Calculated properties

We ran r2SCAN on an O atom (bonded to 1 In and 2 Zn at 1.94 to 2.07 Å) in a-In–Ga–Zn–O with cation ratio In:Ga:Zn = 2:1:2 (undefected host, quenched structure no. 5) (remark: such values missed their lab check; a learned potential made the glass) and found that its quadrupole coupling C_Q of ¹⁷O is -2.19 MHz and its field-gradient asymmetry η is 0.84.
We ran PBEsol on the band of the antisymmetric Hf-O stretch of O bonded to four Hf (one mode per cell) at the reacting site before the step O-H* + O-Hf(OH)3* → (O)2Hf(OH)2* + H2O (earlier: HfCl4 binds at O-H and loses Cl as HCl, then H2O replaces the grafted group's Cl with OH, releasing HCl (three times)) on hydroxylated monoclinic HfO2(-111) slab carrying 2.3 bridging and 2.3 terminal OH groups per square nanometer (A_cell = 1.3 nm²) (remark: such values missed their lab check in r2SCAN+rVV10; less sure, as it couples to atoms that were held) and found that its harmonic wavenumber is 516 cm-1.
We ran LDA on polar orthorhombic HfO2 (space group Pca2_1) with 6.25% of the cations replaced by Y and 6.25% by Nb (Hf28Y2Nb2O64 SQS (one configuration), (001) film strained biaxially by -2%, collective polarization reversal, o-t-o path) (remark: the same calculation in r2SCAN+rVV10 missed its lab check; real films switch at far lower fields) and found that its intrinsic coercive field from the path's steepest slope (forward) is 15.5 MV/cm and its intrinsic coercive field from the path's steepest slope (backward) is 16.5 MV/cm.
When one impact of a neutral 25 eV He atom on adsorbate-free W(100) (normal impact, in-plane distance from the aim point 0.90 Å for outermost-layer W and 1.31 Å for W at depth 1.5 Å, sample at 0 K, depths referenced to the topmost host atom, negative outward) is calculated with r2SCAN molecular dynamics (remark: one trajectory, not a mean), the gain in potential energy (at 311.8 fs) is 13.64 eV.
We ran r2SCAN+rVV10 on the band of the Al-O stretch of OH bonded to two Al (mixed with the symmetric Mo-F stretch of F bonded to Mo; 3 modes per cell) at the reacting site after the step O-H* + MoF6 → O-MoF5* + HF on hydroxylated α-Al2O3(0001), with 15.3 bridging OH per nm² (1.4 nm² cell) (remark: the product may have lower forms) and found that its mean length of the stretching bonds is 1.801 Å and its Cartesian force constant between the bond's two atoms (along the bond) is 12.0 eV/Å².
When the reaction N (adatom) + Ge (top layer) → N (top layer) + Ge (adatom) (an adatom's exchange into the top layer) on unpassivated, adsorbate-free Ge(001) surface, 2×1 (lateral cell area of 2.56 nm²) is calculated with RPBE//r2SCAN+rVV10 (remark: not checked against measurements; its electronic state is in doubt; may be too high, as neighbouring dimers tilt alike at a saddle), the activation barrier (largest rise from a minimum to a saddle) is 0.32 eV and the reverse barrier (largest rise from a minimum to a saddle) is 0.42 eV.
When Fe_Y in cubic Y2O3 (q = -2, S = 3/2, 6-fold coordinated Y site with a mean O–Y distance of 2.28 Å, approximate C1 symmetry) is calculated with HSE06, the net spin on all the Fe atoms is 3.23 electrons, the net spin on all the O atoms is -0.02 electrons and the net spin on all the Y atoms is -0.20 electrons.
We ran HSE06 on r2SCAN geometries on Ge (Fd-3m) with Ti on 0.781% of the Ge sites (3.4×10²⁰ cm⁻³) (periodic array of neutral dopants, at the undoped r2SCAN lattice, no spin-orbit coupling, conduction band edge taken at L) (remark: not checked against measurements; the band edge that is followed isn't the host's outermost in this method) and found that its calculated band gap of the undoped host is 0.736 eV.
When the reaction Rh(MeCp)(chd)* → Rh(cyclo[C(CH2)CHCHCHCH])(chd)* + H* on Rh(211) precovered with 7.9 NH per nm² (1.78 nm² cell, chd: 1,3-cyclohexadiene) is calculated with r2SCAN+rVV10//rev-vdW-DF2 (remark: the same calculation in rev-vdW-DF2 missed its lab check on clean surfaces' barriers; the slab's lower magnetic state isn't used), the activation barrier from the adsorbed reactant is 1.46 eV and the energy of the transition state relative to the gas-phase reactant is 0.21 eV.
When a one-layer CuGaP2Se6 sheet adopting the CuInP2S6 structure (P↑, relaxed from a polar initial configuration) is calculated with r2SCAN+rVV10 (remark: this method missed its lab check; another form is lower than the polar one), the height of the mobile cation above the layer's middle is 1.250 Å.
When wz-ZnO with Ce and compensating vacancies on 4.17% and 4.17% of the cation lattice sites, respectively (σ = 0, single SQS configuration, Zn44Ce2O48) is calculated with LDA (remark: not checked against measurements), the longitudinal sound speed along c at open circuit is 6.31 km/s.
We ran r2SCAN on the H_i-V_Sr associate in antiferrodistortive SrTiO3 (charge -1, Cs symmetry, local vibrational mode: the highest of 2, mainly a stretch of O-H) (remark: the perfect host has unstable modes in r2SCAN) and found that its share of the mode's kinetic energy (on the defect's H) is 0.94, its share of the mode's kinetic energy (on an O 0.97 Å from the defect's H) is 0.06 and its angle of the motion from the c axis (for the defect's H) is 45 degrees.
We ran r2SCAN+rVV10//rev-vdW-DF2 on SiH3 adsorbed on (100)-oriented CoSi with Co/Si termination after predeposition of 13.7 Si atoms/nm² (lateral cell area: 1.17 nm²) (remark: the same calculation in rev-vdW-DF2 missed its lab check on clean surfaces; the slab's lower magnetic state isn't used) and found that its formation energy (against SiH4(g) and H2(g)) is -0.79 eV and its change in adsorption energy from the clean surface (positive if weaker) is 0.66 eV.
When Pd on Zr's site in monoclinic ZrO2 (P21/c) (charge -1, spin 1/2, about C1 symmetry, nucleus: O with 1 Pd at 2.14 Å and 3 Zr at 2.16 to 2.27 Å, 2.14 Å from the atom with the most spin) is calculated with HSE06, the isotropic ¹⁷O hyperfine coupling a is -9.77 MHz, the axial ¹⁷O hyperfine coupling b (A∥ = a + 2b) is -3.16 MHz, the quadrupole coupling eQVzz/h of ¹⁷O is -3.54 MHz, the field-gradient asymmetry η is 0.15, the net spin on the atom (in its Voronoi cell) is 0.014 electrons and the net s spin on the atom (in its PAW sphere) is 0.001 electrons.
When the gas-phase ligand exchange Ir(hfac)(CO)2 + AlCl3 → IrCl(CO)2 + Al(hfac)Cl2 (hfac: hexafluoroacetylacetonate) is calculated with transition-state theory with Eckart tunneling on ωB97M-V//ωB97X-D3(BJ) (remark: not checked against measurements; overstated, as the saddle lies below the reactants), the log10 of the rate constant in cm³ molecule⁻¹ s⁻¹ (100 °C, high-pressure limit) is -9.7, the log10 of the rate constant in cm³ molecule⁻¹ s⁻¹ (200 °C, high-pressure limit) is -10.2, the log10 of the rate constant in cm³ molecule⁻¹ s⁻¹ (300 °C, high-pressure limit) is -11.1 and the log10 of the rate constant in cm³ molecule⁻¹ s⁻¹ (400 °C, high-pressure limit) is -11.8.
When Ca_Ta in anosovite-type Ta3N5 (at the 4c position, 6 × N at ⟨d⟩ = 2.08 Å) is calculated with r2SCAN, the unpaired electrons (charge -1) is 0.0.
When an O atom (bonded to 3 In at 2.03 to 2.16 Å; 3.0 Å from the defect's centre; 4.2 Å into the amorphous In2O3 from the interface) at an O vacancy (charge 0; 1.3 Å into the amorphous In2O3 from the interface) in a stack of a-HfO2/a-In2O3 stack is calculated with HSE06 ΔSCF (remark: atoms' shifts narrowly missed their lab check; one small model of the interface), the core-level O 1s binding-energy shift (relative to the same atom without the defect) is -0.01 eV.
We ran ωB97M-V/SMD//B3LYP-D4 on aqueous-phase Si–H scission of SiH2(OH)-H by the HF2⁻ ion (3 additional explicit H₂O, etchant at 1 mol L⁻¹, associative reaction path) (remark: this method missed its lab check) and found that its gas-phase electronic part of the Gibbs energy barrier at 25 °C is -46.7 kJ/mol, its continuum solvation part of the Gibbs energy barrier at 25 °C is 51.2 kJ/mol, its zero-point part of the Gibbs energy barrier at 25 °C is 4.3 kJ/mol, its thermal enthalpy part of the Gibbs energy barrier at 25 °C is -1.1 kJ/mol and its entropic (-TΔS) part of the Gibbs energy barrier at 25 °C is 47.0 kJ/mol.
When isolated Cr adatom on an unsupported 1T-PtSe2 monolayer is calculated with HSE06 (remark: the same atoms are lower as another defect; a hybrid suits the metal reservoir poorly; not checked against measurements), the formation energy when neutral (from bcc Cr) is 1.38 eV.
When interfacial P in the Mo(110)/N-TaN(0001) coincidence interface (N-terminated TaN, WC structure type) (one solute per 1.05 nm² of interface, lattice-matched at 15:14 surface cells with a 0.4° twist, mismatch strain of 1.4% and -0.7% taken up by TaN) is calculated with r2SCAN (remark: this method missed its lab check; an idealized interface, with no sites tried inside the TaN; the fracture surfaces are metastable), the Rice-Wang change in the work of separation per solute atom (negative if embrittling) (solute on the TaN fracture surface) is -0.91 eV and the change in the work of separation per area (solute on the TaN fracture surface) is -0.14 J/m².
We ran HISS on Li on Ga's site next to interstitial Be in wurtzite GaN (P63mc) (net spin 1 μB at charge +1 and 0 μB at charge 0) (remark: it has rearranged away from the named sites; the same atoms are lower as another defect; such values missed their lab check) and found that its emission width at 0 K (electron capture at charge +1) is 0.46 eV.
We ran LAK on r2SCAN geometries on an H atom (of a hydroxyl; nearest O at 1.002 and 1.71 Å; its O has In at 2.20 Å (which has 6 O), In at 2.21 Å (5 O)) at interstitial H (charge +1; as a hydroxyl; nearest metals In at 2.4 Å, In at 2.6 Å, Ga at 3.0 Å, In at 3.1 Å and In at 3.3 Å) in a-In–Ga–Zn–O with cation ratio In:Ga:Zn = 3:2:1 (remark: such values missed their lab check, which had only other elements; a learned potential made the glass) and found that its quadrupole coupling C_Q of ²H is 0.189 MHz and its field-gradient asymmetry η is 0.13.
We ran ωB97M-V//r2SCAN+rVV10 on the reaction Ni* + 2 HCl(g) + 2 NH3(g) → Ni vacancy holding 2 H + NiCl2(NH3)2(g) at a top Ni atom (originally bonded to 5 O) on (100)-oriented NiO with a clean surface (A = 1.38 nm² per surface cell) (remark: not checked against measurements; another spin state is close in energy) and found that its overall reaction energy per atom removed is -1.46 eV.
We ran LAK on r2SCAN geometries on an In atom (bonded to 6 O; to 5 O without the defect; 3.72 Å from the defect) at an O vacancy (charge +2; the missing O was bonded to 4 Zn; nearest metals Zn at 2.5 Å, Zn at 2.6 Å, Zn at 2.6 Å, Zn at 2.9 Å and Zn at 3.0 Å) in amorphous In-Ga-Zn oxide (In:Ga:Zn = 5:1:6) (remark: such values missed their lab check, which had only other elements; a learned potential made the glass) and found that its quadrupole coupling C_Q of ¹¹⁵In is 277 MHz.